| formula | symmetry | functional | result |
|---|---|---|---|
| Mg$_5$MnCl$_{12}$ (magnesium manganese chloride) | No. 12 | r2SCAN+U+rVV10 | site moments (Mn) 4.49 μB |
| Co$_3$Ni$_2$Ir$_2$ intermetallic | No. 12 | DFT (r2SCAN) | site moments (Ni) 0.83 μB; site moments (Ir) 0.87 μB |
| Ag2NiNpO6 | R-3 | r2SCAN+U | site moments (Ag) -0.15 μB; site moments (Ni) 1.59 μB; site moments (Np) 0.32 μB; site moments (O) -0.12 μB |
| U3PuN4 | Cmmm | DFT (r2SCAN) | site moments (Pu) 4.33 μB |
| SrCoNiAs$_2$ (strontium cobalt nickel arsenide) | No. 119 | DFT (r2SCAN) | site moments (Co) 1.37 μB; site moments (Ni) 0.30 μB |
| Y$_5$Si$_2$Te$_2$ | No. 64 | r2SCAN+rVV10 | site moments (Si) -0.04 μB |
| NaLiPuBr$_6$ (sodium lithium plutonium bromide) | No. 163 | r2SCAN+rVV10 | site moments (Pu) 4.02 μB; site moments (Br) -0.04 μB |
| Fe$_4$IrGa intermetallic | No. 123 | DFT (r2SCAN) | site moments (Ir) 0.85 μB; site moments (Ga) -0.11 μB |
| HfCo$_2$Au intermetallic | No. 123 | DFT (r2SCAN) | site moments (Hf) -0.23 μB; site moments (Co) 0.82 μB |
| Rb$_3$NaCr$_2$Br$_9$ (rubidium sodium chromium bromide) | No. 164 | r2SCAN+U+rVV10 | site moments (Cr) 3.26 μB |
| CoNiIr intermetallic | No. 12 | DFT (r2SCAN) | site moments (Co) 2.07 μB; site moments (Ni) 0.82 μB; site moments (Ir) 0.81 μB |
| FeIr2Pt | I-4m2 | DFT (r2SCAN) | site moments (Fe) 3.34 μB; site moments (Pt) 0.16 μB |
| SrNiF$_5$ (strontium nickel fluoride) | No. 19 | r2SCAN+U | site moments (Ni) 0.93 μB |
| Pu$_4$PI$_5$ | No. 12 | r2SCAN+rVV10 | site moments (P) -0.14 μB |
| Cm$_2$SiAt$_2$ | No. 164 | r2SCAN+rVV10 | site moments (Cm) 6.80 μB; site moments (Si) -0.16 μB; site moments (At) -0.04 μB |
| Ba$_2$AmTaO$_6$ (barium americium tantalum oxide) | No. 148 | DFT (r2SCAN) | site moments (Am) 5.36 μB |